PBE predicts that Sc2BiAlO6 (No. 148) has a formation energy of -2.68 eV per atom.
PBE gives ordered AlP0.5As0.5 (No. 115) a cell parameter a of 3.978 Å, a c-axis length of 11.23 Å, a density ρ of 2.988 g/cm³, an average distance from each atom to its closest neighbor of 2.427 Å and a shortest interatomic distance of 2.404 Å.
WC gives PbTa3C2Ge2 (No. 35) (remark: doubtful: the average over energy may be far from the value at the Fermi level itself, and can even change the other way) a density of states within about 0.4 eV of the Fermi energy of 0.555 states/eV per atom.
optB86b-vdW gives TaTiNb2O8 (No. 47) a calculated bandgap energy of 0.00 eV.
r2SCAN gives a (110)-oriented TiWRu2 surface (No. 123) (8.4 Å film) a density of states within about 0.2 eV of the Fermi energy of 0.826 states/eV per atom.
PBE predicts that a (10-11)-oriented hcp Fe surface (5.6 Å film) (remark: doubtful) has a work function of 5.02 eV. Experimentally, Fe (Im-3m) has a work function of 4.63 eV (approximate, surface-state dependent, photoelectric effect).
LDA predicts that Te replacing Sb (TeSb) in TiCoSb (No. 160) (under -2% of biaxial strain in the (111) plane (on the ordered crystal's own axes), 1 in 8) (remark: doubtful) has a net spin magnetisation per cell of 0.369 Bohr magnetons and a largest atomic spin magnetic moment of 0.042 Bohr magnetons.
r2SCAN predicts that Hf2Ta3C5 (C2/m) has a cell parameter a of 5.548 Å, a lattice parameter b of 3.203 Å and a c-axis length of 13.21 Å.
PET-OMat-S (machine-learned potential) predicts that a neutral Pt self-interstitial (Pt_i) in 1T-PtTe2 (27-atom cell, Te-rich) (remark: doubtful: it includes the strain energy of another functional's geometry) has an E_form of 2.77 eV.
r2SCAN+D3(BJ) predicts that a nanosheet of ordered SnSe0.5S1.5 (No. 164) (2 layers) has a harmonic mean of the directional hole effective masses of 0.486 m₀.
LDA gives a (010)-oriented ordered Zr0.5Ti0.5Si2 surface (No. 38) (7.2 Å film) a density of states within about 0.2 eV of the Fermi energy of 0.709 states/eV per atom.
PBE predicts that ordered Ta0.5Nb0.5Ga3 (No. 12) has a shortest interatomic distance of 2.705 Å.
PBE0@PBE predicts that a (001)-oriented NaPF6 surface (No. 225) (3.9 Å film) has an IP of 11.41 eV.
MS2 predicts that a neutral Se vacancy defect (VSe) (site 2 of 3) in ordered MgS0.5Se0.5 (No. 8) (36-atom cell, from the pure elements) (remark: doubtful: it includes the strain energy of another functional's geometry) has an E_form of 4.03 eV.
PBEsol gives SnSb (No. 53) a cell parameter a of 6.002 Å, a lattice parameter b of 11.76 Å, a c-axis length of 3.131 Å, a density ρ of 7.230 g/cm³, an average distance from each atom to its closest neighbor of 3.060 Å and a shortest interatomic distance of 3.040 Å. Experiment gives SnSb (B1, Fm-3m) a density of 6.94 g/cm³.
WC predicts that a (11-20)-oriented ordered ZnS0.25Se0.5Te0.25 surface (No. 156) (10.0 Å film) has an IP of 5.34 eV.
PBEsol gives IrRh2Al3 (P-3m1) (remark: doubtful: it includes the strain energy of another functional's geometry) a mixing energy relative to IrAl and RhAl in the Pm-3m structure of -2.125 meV per atom.
PBEsol predicts that In2GaAl3N6 (Cm) has a cell parameter a of 12.05 Å, a lattice parameter b of 3.244 Å and a c-axis length of 7.699 Å.
MACE-MPA-0 (machine-learned potential) gives Hf3Zr2SnO2 (No. 5) (remark: doubtful: the cell and its end members may not have kept one structure) a mixing energy relative to Hf3Zr3O2 and Hf3Sn3O2 in the P321 structure of 25.34 meV per atom.
WC gives Sr2Cu3O5 (No. 71) (remark: doubtful) a density of states within about 0.4 eV of the Fermi energy of 0.423 states/eV per atom.
HSE03 predicts that a (100)-oriented In3AsSb2 surface (No. 44) (9.2 Å film) has an IP of 4.96 eV.
revPBE predicts that the (010) surface of Sn3GeSi2 (Imm2) (4.3 Å film, hydrogen-capped) has an IP of 4.34 eV.
PBE+D3(BJ) predicts that a nanosheet of ordered In0.5Ga0.5Se0.5Te0.5 (No. 156) (2 layers) has a cleavage energy of 0.29 J/m^2.
PET-MAD-S 1.6 (machine-learned potential) gives a neutral Se vacancy defect (VSe) (6-fold site) in a sheet of Sb2Se2Te (under -1.5% of biaxial strain in its plane, 35-atom cell, from the pure elements) an E_form of 1.40 eV.